| Formula | Case | Method | Remark | Thermochemical threshold at 0 K [eV] |
|---|---|---|---|---|
| gas-phase dissociative electron attachment e⁻ + MoMeCl2 → MoCl2⁻ + CH3 | - | CCSD(T)//ωB97X-D3(BJ) | not checked against measurements | 0.01 |
| the gas-phase dissociative ionization e⁻ + Si(SiH3) → Si⁺ + SiH3 + 2 e⁻ | - | PBE0-D3(BJ)//ωB97X-D3(BJ) | not checked against measurements | 10.71 |
| process C2F3I(g) + e⁻ → CFICF(g) + F⁺(g) + 2e⁻ | parent molecule: trifluoroiodoethylene | ωB97M-V//ωB97X-D3(BJ) | - | 22.88 |
| F⁻ production by DEA to gas-phase CF3COF with CF3CO as the neutral fragment | parent molecule: trifluoroacetyl fluoride | PBE0-D3(BJ)//ωB97X-D3(BJ) | not checked against measurements | 1.81 |
| gas-phase dissociative electron attachment e⁻ + GeH3Me → GeH2Me⁻ + H | - | B2GP-PLYP-D3(BJ)//ωB97X-D3(BJ) | not checked against measurements | 2.21 |
| PtCl2(CO)⁻ + CO⁺ ion-pair channel of gas-phase PtCl2(CO)2 under electron impact | - | PBE0-D3(BJ)//ωB97X-D3(BJ) | not checked against measurements | 12.75 |
| F⁻ production by DEA to gas-phase SiFBr with SiBr as the neutral fragment | - | PBE0-D3(BJ)//ωB97X-D3(BJ) | not checked against measurements | 2.83 |
| the gas-phase dissociative electron attachment e⁻ + GeMe(NMe2) → GeMe⁻ + NMe2 | - | PBE0-D3(BJ)//ωB97X-D3(BJ) | not checked against measurements | 2.33 |
| gas-phase dissociative ionization e⁻ + Ru(chd)(CO)3 → Ru(CO)3 + chd⁺ + 2 e⁻ | chd: 1,3-cyclohexadiene | r2SCAN-D4//ωB97X-D3(BJ) | not checked against measurements | 10.49 |
| the gas-phase dissociative ionization e⁻ + Zr(CF3)Cl3 → ZrCl3⁺ + CF3 + 2 e⁻ | - | B2GP-PLYP-D3(BJ)//ωB97X-D3(BJ) | not checked against measurements | 10.61 |
| e + WF2(OH) → F + WF(OH)+ + 2e (dissociative ionization, gas phase) | - | ωB97M-V//ωB97X-D3(BJ) | not checked against measurements; a ground state's spin is unsure | 13.04 |
| e + SiCl2Br2 → Br + SiCl2Br+ + 2e (dissociative ionization, gas phase) | - | B2GP-PLYP-D3(BJ)//ωB97X-D3(BJ) | not checked against measurements | 11.55 |
| dissociative ionization of gaseous CoH(CO)2 to CoH(CO)⁺ + CO + 2e⁻ by electron impact | - | PBE0-D3(BJ)//ωB97X-D3(BJ) | not checked against measurements; a ground state's spin is unsure | 9.25 |
| Cl⁻ production by DEA to gas-phase CF2ClCF2Cl with CF2ClCF2 as the neutral fragment | parent molecule: 1,2-dichlorotetrafluoroethane | B2GP-PLYP-D3(BJ)//ωB97X-D3(BJ) | not checked against measurements | -0.06 |
| gas-phase dissociative ionization e⁻ + NiCl2(NMe3) → NiCl(NMe3) + Cl⁺ + 2 e⁻ | - | PBE0-D3(BJ)//ωB97X-D3(BJ) | not checked against measurements | 16.46 |
| gas-phase dissociative ionization e⁻ + Ga(allyl)Me2 → GaMe2⁺ + allyl + 2 e⁻ | - | B2GP-PLYP-D3(BJ)//ωB97X-D3(BJ) | not checked against measurements | 8.46 |
| the gas-phase dissociative ionization e⁻ + GeH3(CF3) → GeH3 + CF3⁺ + 2 e⁻ | - | ωB97M-V//ωB97X-D3(BJ) | not checked against measurements | 12.22 |
| e + IrF(CO)3 → F + Ir(CO)3+ + 2e (dissociative ionization, gas phase) | - | r2SCAN-D4//ωB97X-D3(BJ) | not checked against measurements | 12.62 |
| gas-phase ion-pair formation e⁻ + InMe2(nBu) → InMe2⁻ + nBu⁺ (rearranged) + e⁻ | - | ωB97M-V//ωB97X-D3(BJ) | not checked against measurements | 8.29 |
| gas-phase ion-pair formation e⁻ + RhCp(cod) → Rh(cod)⁺ + Cp⁻ + e⁻ | cod: 1,5-cyclooctadiene | PBE0-D3(BJ)//ωB97X-D3(BJ) | not checked against measurements | 8.05 |
| dipolar dissociation (DD) channel e⁻ + HCHO → H⁻ + [HCO]⁺ + e⁻ (gas phase) | - | r2SCAN-D4//ωB97X-D3(BJ) | not checked against measurements | 11.33 |
| the gas-phase dissociative electron attachment e⁻ + SiH2(OMe)2 → SiH2(OMe)⁻ + OCH3 | - | B2GP-PLYP-D3(BJ)//ωB97X-D3(BJ) | not checked against measurements | 3.85 |
| gas-phase ion-pair formation e⁻ + In(SiMe3)Cl2 → InCl2⁻ + SiMe3⁺ + e⁻ | - | r2SCAN-D4//ωB97X-D3(BJ) | not checked against measurements | 5.74 |
| dipolar dissociation (DD) channel e⁻ + WCl2(NH2) → Cl⁻ + [WCl(NH2)]⁺ + e⁻ (gas phase) | - | PBE0-D3(BJ)//ωB97X-D3(BJ) | not checked against measurements | 8.37 |